Simulation summary

## Sc6InSnC2 (Fm-3m, #225), +2% [110] uniaxial strain
DFT (PBE) results
volume: 18.9 A^3/atom

## Ir2GeSi2 (I4/mmm), +2.25% biaxial strain in the (001) plane
PET-OMat-S (machine-learned potential) results
volume: 16.6 A^3/atom

## Na2LiF3 (P-3m1, #164), (0001) plane strained biaxially by +2%
PBEsol+D3(BJ) results
volume: 10.8 A^3/atom

## BaMgF2Br2 (Cm)
RPBE results
volume: 26.1 A^3/atom

## Pb2Hg2S3Se (P3m1, #156)
PET-OMat-S (machine-learned potential) results
volume: 32.4 A^3/atom

## Ga2AlP3 (Imm2, #44)
DFT (PBE) results
volume: 20.9 A^3/atom

## delafossite AgTaN2 (R-3m), +0.5% biaxial strain in the (11-20) plane
r2SCAN meta-GGA results
volume: 13.6 A^3/atom

## Ti2SiGeO8 (Imm2, #44), (001) plane strained biaxially by -1%
rigid-ion Morse (force field) results
volume: 9.5 A^3/atom